barium ytterbium bismuth oxide (Ba$_{2}$YbBiO$_{6}$) (R$\bar{3}$, rhombohedral), neutral Ba vacancy, pure-element reservoirs, 30-atom supercell
functional: r²SCAN+rVV10
remark: doubtful: it includes the strain energy of another functional's geometry
formation energy: 9.66 eV

In$_{4}$GaAs$_{3}$Sb$_{2}$(11$\bar{2}$0) (R3m, rhombohedral), film 4.4 angstroms in thickness
functional: HSE12+SOC
remark: doubtful: it includes the strain energy of another functional's geometry
surface energy: 0.36 J/m^2

La2Rh3PdSn2 (P3m1), In substituting for Sn (next to 3 Pd and 3 Rh), 1 in 8
functional: PBEsol
energy of substitution: 0.47 eV

zirconium selenide (Zr$_{3}$Se$_{2}$) (I4/mmm, tetragonal), (100) surface, film 7.3 angstroms in thickness
functional: r2SCAN
surface energy: 1.64 J/m^2

lithium palladium bromide (Li$_{2}$PdBr$_{6}$) (P$\bar{3}$1m, trigonal), neutral Br vacancy, pure-element reservoirs, 27-atom supercell
functional: LDA
remark: doubtful: it includes the strain energy of another functional's geometry
formation energy: 1.51 eV

Ca2NH (Fd-3m), (110) surface, 8.8 Å film
functional: HSE06
E$_{vac}$ − E$_{CBM}$: 1.19 eV

sodium cobalt oxide (Na$_{4}$CoO$_{4}$) (P$\bar{1}$, triclinic), neutral Na vacancy (site 3 of 4), pure-element reservoirs, 36-atom supercell
functional: r2SCAN
remark: not the ground state
formation energy: 3.27 eV

InGeS$_{3}$ (P$\bar{3}$1m, trigonal), ultrathin sheet, 4-layer slab
functional: SevenNet-l3i5+D3(BJ) (machine-learned potential)
cleavage energy E$_{cl}$: 0.33 J/m^2

lead hexafluorozirconate (PbZrF$_{6}$) (Cmme, orthorhombic), (110) surface, film 15.6 angstroms in thickness
functional: HSE06
E$_{vac}$ − E$_{CBM}$: 2.77 eV

chromium carbide (Cr$_{23}$C$_{6}$) (Fm$\bar{3}$m, cubic), Rh at the Cr position (3-fold site), on 1 of 23 sublattice sites
functional: MS0
electronic density of states near the Fermi level (within about 0.4 eV): 0.779 states/eV per atom

Fe$_{6}$Ge$_{2}$P (P$\bar{6}$2m, hexagonal)
functional: HSE06
magnetization M: 1.65 μB/atom

CaRhGeSi$_{2}$(100) (I4mm, tetragonal), film 6.2 angstroms in thickness
functional: PBEsol+DMFT
computed E$_{gap}$: 0.00 eV

MgLaPd$_{2}$Al intermetallic (P4/nmm, tetragonal), (100) surface, film 6.4 angstroms in thickness
functional: HSE06
computed E$_{gap}$: 0.00 eV

Ag2Cl6Rh (R-3, no. 148), neutral Rh-on-Ag antisite defect, simulation box of 36 atoms
functional: HSE06+D3(BJ)
electronic density of states near the Fermi level (within about 0.4 eV): 0.457 states/eV per atom

MgO2 (Pa-3), Li substituting for Mg, 1 in 16
functional: PBEsol
energy of substitution: 3.13 eV

titanium tungsten silicide (Ti$_{2}$WSi$_{2}$), (101)-cut slab, ~11 Å thick, indexed on the ordered crystal's axes, outermost Ti replaced by Hf
functional: PBEsol
mean NN distance: 2.467 angstrom
z$_{max}$ − z$_{min}$ of the atomic positions: 10.02 angstrom
substituent–host NN distance in the slab: 2.544 angstrom

V$_{2}$Pt intermetallic (Fmmm, orthorhombic), (001) surface, film 17.6 angstroms in thickness
functional: MEAM (force field)
surface energy: 2.41 J/m^2

Hf2CrN3 (I4/mmm), (001) surface, 13.1 Å film
functional: r2SCAN
electron work function: 2.08 eV

strontium calcium magnesium phosphide (SrCaMgP$_{2}$) (Cmc2$_{1}$, orthorhombic)
functional: PET-OMat-S (machine-learned potential)
bulk elastic modulus: 44 GPa

cadmium mercury zinc selenide (Cd$_{2}$HgZn$_{2}$Se$_{5}$) (R3m, rhombohedral)
functional: HSE06
formation energy per atom: -0.69 eV per atom

O2PbS2SrZn2 (P3m1)
functional: HSE06
remark: doubtful: it includes the strain energy of another functional's geometry
formation energy per atom: -1.46 eV per atom

calcium copper silicide (CaCu$_{2}$Si) (R$\bar{3}$m, rhombohedral)
functional: SCAN+rVV10
remark: doubtful: it includes the strain energy of another functional's geometry
formation energy per atom: -0.33 eV per atom

strontium bismuth oxide (SrBi$_{2}$O$_{4}$) (C2/m, monoclinic), Pd at the Bi position (site 2 of 2), 12.5% Pd substitution
functional: r2SCAN
computed largest eigenvalue gap in the neighborhood of the Fermi level: 1.240 eV
computed E$_{gap}$ (HOMO-LUMO): 0.521 eV

strontium lanthanum tin oxide (SrLa$_{2}$SnO$_{6}$) (P2$_{1}$/c, monoclinic)
functional: MACE-MPA-0 (machine-learned potential)
Hill shear modulus: 39.43 GPa
Young's modulus E in the Hill approximation: 101.3 GPa
polycrystalline Poisson's ratio ν (Hill average): 0.285
speed of sound (longitudinal, polycrystalline): 4.694 km s⁻¹
v$_{t}$ (polycrystal): 2.573 km s⁻¹
θ$_{D}$ from the mean sound velocity: 337.7 K

La4IrPdTe2 (P2/m), neutral Pd-on-Te antisite (site 2 of 2), 32-atom cell
functional: r2SCAN
average outward relaxation of the first-neighbor shell around the defect: -0.127 angstrom
maximum displacement of a host atom from its unrelaxed position: 0.173 angstrom

Ta$_{3}$Nb$_{3}$Pt$_{2}$ intermetallic (R32, rhombohedral), (10$\bar{1}$0) surface, film 10.5 angstroms in thickness
functional: PET-OMAD-S (machine-learned potential)
surface energy: 2.65 J/m^2

Mg$_{5}$Al$_{9}$ intermetallic (R$\bar{3}$m, rhombohedral), Zn at the Al position (site 1 of 3), on 1 of 36 sublattice sites
functional: LDA
remark: doubtful: it includes the strain energy of another functional's geometry
energy of substitution: -0.18 eV

Au$_{2}$Cu$_{3}$Zn$_{3}$ intermetallic (Pmmm, orthorhombic)
functional: r2SCAN
a-axis lattice constant: 3.796 angstrom
b: 3.865 angstrom
lattice constant c: 7.537 angstrom

tetragonal Rb$_{2}$KInF$_{6}$, Pb at the In position, on 1 of 4 sublattice sites
functional: PBE0
computed largest eigenvalue gap in the neighborhood of the Fermi level: 3.303 eV
computed E$_{gap}$ (HOMO-LUMO): 2.220 eV
total spin magnetic moment of the cell: 1 μB
largest single-site spin moment (m$_{max}$): 0.254 μB

Mg2In7 (P-31m), (0001) surface, 21.9 Å film
functional: LDA
remark: doubtful: the k-mesh, or the interpolation on it, may be too coarse
electronic density of states near the Fermi level (within about 0.2 eV): 0.376 states/eV per atom

Nb6FeAs2 (P-62m)
functional: HSE06
electronic density of states near the Fermi level (within about 0.2 eV): 0.553 states/eV per atom

Y$_{3}$NiCu$_{2}$Al$_{3}$ intermetallic (P31m, trigonal), neutral Cu self-interstitial, pure-element reservoirs, 27-atom supercell
functional: PET-OMAD-S (machine-learned potential)
formation energy: 1.41 eV